DFT results

isolated Na⁰–Te⁰ atom pair, lowest electronic state found, spin-unrestricted
functional: scalar-relativistic r2SCAN
remark: the basis may hold a barely bound electron too tightly
N↑ − N↓ at 0.2 Å separation: 1
N↑ − N↓ at 0.4 Å separation: 1

isolated Ca⁰–Cd⁰ atom pair, lowest electronic state found, spin-unrestricted
functional: scalar-relativistic r2SCAN
N↑ − N↓ at 0.25 Å separation: 0.00
N↑ − N↓ at 0.3 Å separation: 0.00
N↑ − N↓ at 0.35 Å separation: 0.00
N↑ − N↓ at 0.4 Å separation: 0.00
N↑ − N↓ at 0.45 Å separation: 0.00
N↑ − N↓ at 0.5 Å separation: 4

Ca–Ca pair (neutral atoms, isolated), lowest electronic state found, spin-unrestricted
functional: scalar-relativistic r2SCAN
N↑ − N↓ at 1.2 Å separation: 2
N↑ − N↓ at 1.3 Å separation: 2
N↑ − N↓ at 1.4 Å separation: 2
N↑ − N↓ at 1.5 Å separation: 2
N↑ − N↓ at 1.6 Å separation: 2
N↑ − N↓ at 1.8 Å separation: 2

an isolated pair of neutral Pd atoms, lowest electronic state found, spin-unrestricted
functional: scalar-relativistic r2SCAN
N↑ − N↓ at 0.35 Å separation: 4
N↑ − N↓ at 0.4 Å separation: 4
N↑ − N↓ at 0.45 Å separation: 6
N↑ − N↓ at 0.5 Å separation: 4
N↑ − N↓ at 0.7 Å separation: 0.00
N↑ − N↓ at 0.9 Å separation: 2

isolated V⁰–Ba⁰ atom pair, lowest electronic state found, spin-unrestricted
functional: scalar-relativistic r2SCAN
remark: spin-contaminated, so the true ground state's may differ
N↑ − N↓ at 2.2 Å separation: 5
N↑ − N↓ at 2.4 Å separation: 5

isolated Rh⁰–Re⁰ atom pair, lowest electronic state found, spin-unrestricted
functional: scalar-relativistic Hartree-Fock
remark: unlike r2SCAN's
N↑ − N↓ at 0.8 Å separation: 6
N↑ − N↓ at 0.9 Å separation: 6
N↑ − N↓ at 1 Å separation: 6
N↑ − N↓ at 1.1 Å separation: 6
N↑ − N↓ at 1.2 Å separation: 6
N↑ − N↓ at 2.2 Å separation: 6

isolated Ca⁰–Ga⁰ atom pair, lowest electronic state found, spin-unrestricted
functional: scalar-relativistic Hartree-Fock
remark: unlike r2SCAN's
N↑ − N↓ at 1.6 Å separation: 3
N↑ − N↓ at 2.6 Å separation: 1

isolated He⁰–Ge⁰ atom pair, lowest electronic state found, spin-unrestricted
functional: scalar-relativistic r2SCAN
N↑ − N↓ at 0.07 Å separation: 2
N↑ − N↓ at 0.1 Å separation: 2
N↑ − N↓ at 0.125 Å separation: 2
N↑ − N↓ at 0.15 Å separation: 2
N↑ − N↓ at 0.2 Å separation: 2
N↑ − N↓ at 0.25 Å separation: 2

an isolated pair of neutral Ga and Rh atoms, lowest electronic state found, spin-unrestricted
functional: scalar-relativistic r2SCAN
N↑ − N↓ at 0.8 Å separation: 0.00
N↑ − N↓ at 0.9 Å separation: 0.00
N↑ − N↓ at 1 Å separation: 0.00
N↑ − N↓ at 1.1 Å separation: 0.00
N↑ − N↓ at 1.2 Å separation: 0.00
N↑ − N↓ at 1.3 Å separation: 0.00

isolated Xe⁰–Re⁰ atom pair, lowest electronic state found, spin-unrestricted
functional: scalar-relativistic LDA
remark: unlike r2SCAN's
N↑ − N↓ at 0.7 Å separation: 1
N↑ − N↓ at 1.3 Å separation: 1
N↑ − N↓ at 1.4 Å separation: 1
N↑ − N↓ at 2.2 Å separation: 3

an isolated pair of neutral Be and Mn atoms, lowest electronic state found, spin-unrestricted
functional: scalar-relativistic r2SCAN
N↑ − N↓ at 0.8 Å separation: 1
N↑ − N↓ at 0.9 Å separation: 3
N↑ − N↓ at 1 Å separation: 3
N↑ − N↓ at 1.1 Å separation: 3

isolated Cd⁰–Pt⁰ atom pair, lowest electronic state found, spin-unrestricted
functional: scalar-relativistic r2SCAN
N↑ − N↓ at 0.9 Å separation: 0.00
N↑ − N↓ at 1 Å separation: 0.00
N↑ − N↓ at 1.2 Å separation: 0.00
N↑ − N↓ at 1.3 Å separation: 0.00
N↑ − N↓ at 1.4 Å separation: 0.00
N↑ − N↓ at 1.5 Å separation: 0.00

isolated Li⁰–C⁰ atom pair, lowest electronic state found, spin-unrestricted
functional: scalar-relativistic r2SCAN
N↑ − N↓ at 0.6 Å separation: 1
N↑ − N↓ at 0.7 Å separation: 1
N↑ − N↓ at 0.8 Å separation: 1
N↑ − N↓ at 0.9 Å separation: 1
N↑ − N↓ at 1 Å separation: 1
N↑ − N↓ at 1.1 Å separation: 1

free Zr⁰ atom, lowest spin-unrestricted state found
functional: scalar-relativistic MP2
net number of unpaired spins: 2

an isolated pair of neutral Cl and Rb atoms, lowest electronic state found, spin-unrestricted
functional: scalar-relativistic r2SCAN
N↑ − N↓ at 1.8 Å separation: 0.00
N↑ − N↓ at 2 Å separation: 0.00
N↑ − N↓ at 2.2 Å separation: 0.00

isolated Nb⁰–Bi⁰ atom pair, lowest electronic state found, spin-unrestricted
functional: scalar-relativistic LDA
remark: unlike r2SCAN's
N↑ − N↓ at 1.3 Å separation: 0.00
N↑ − N↓ at 1.5 Å separation: 2

an isolated pair of neutral Ni and Te atoms, lowest electronic state found, spin-unrestricted
functional: scalar-relativistic r2SCAN
N↑ − N↓ at 1.4 Å separation: 2
N↑ − N↓ at 1.5 Å separation: 2
N↑ − N↓ at 1.6 Å separation: 2
N↑ − N↓ at 1.8 Å separation: 2
N↑ − N↓ at 2 Å separation: 2
N↑ − N↓ at 2.2 Å separation: 2

isolated Na⁰–In⁰ atom pair, lowest electronic state found, spin-unrestricted
functional: scalar-relativistic r2SCAN
N↑ − N↓ at 0.2 Å separation: 0.00
N↑ − N↓ at 0.25 Å separation: 0.00
N↑ − N↓ at 0.3 Å separation: 0.00
N↑ − N↓ at 0.35 Å separation: 0.00
N↑ − N↓ at 0.4 Å separation: 2
N↑ − N↓ at 0.45 Å separation: 0.00

isolated Co⁰–Ir⁰ atom pair, lowest electronic state found, spin-unrestricted
functional: scalar-relativistic PBE0
remark: unlike r2SCAN's
N↑ − N↓ at 1.5 Å separation: 2
N↑ − N↓ at 2 Å separation: 4

an isolated pair of neutral Li and V atoms, lowest electronic state found, spin-unrestricted
functional: scalar-relativistic MP2
remark: unlike r2SCAN's
N↑ − N↓ at 0.25 Å separation: 0.00
N↑ − N↓ at 0.3 Å separation: 0.00
N↑ − N↓ at 1.1 Å separation: 0.00
N↑ − N↓ at 1.2 Å separation: 0.00
N↑ − N↓ at 1.3 Å separation: 4
N↑ − N↓ at 1.5 Å separation: 4

an isolated pair of neutral Br and Zr atoms, lowest electronic state found, spin-unrestricted
functional: scalar-relativistic r2SCAN
N↑ − N↓ at 0.7 Å separation: 1
N↑ − N↓ at 0.8 Å separation: 1
N↑ − N↓ at 0.9 Å separation: 1
N↑ − N↓ at 1 Å separation: 1
N↑ − N↓ at 1.1 Å separation: 1
N↑ − N↓ at 1.2 Å separation: 3

isolated Li⁰–Sr⁰ atom pair, lowest electronic state found, spin-unrestricted
functional: scalar-relativistic MP2
remark: less sure, as one determinant describes the pair poorly; unlike r2SCAN's
N↑ − N↓ at 1.3 Å separation: 1
N↑ − N↓ at 1.4 Å separation: 1
N↑ − N↓ at 1.5 Å separation: 1
N↑ − N↓ at 1.6 Å separation: 1

free Ga⁰ atom, lowest spin-unrestricted state found
functional: scalar-relativistic r2SCAN
net number of unpaired spins: 1
highest occupied orbital energy: -3.18 eV

isolated Sb⁰–Hg⁰ atom pair, lowest electronic state found, spin-unrestricted
functional: scalar-relativistic r2SCAN
N↑ − N↓ at 0.9 Å separation: 1
N↑ − N↓ at 1 Å separation: 1
N↑ − N↓ at 1.1 Å separation: 1
N↑ − N↓ at 1.2 Å separation: 1
N↑ − N↓ at 1.3 Å separation: 1
N↑ − N↓ at 1.4 Å separation: 1